First-principles data

Crystal, Symmetry, System, Method, Energy of substitution [eV]
Zn4Mg6Sr, P-6m2, "point defect Pb_{Mg} (12-fold site), 1 in 18", PBEsol, 0.03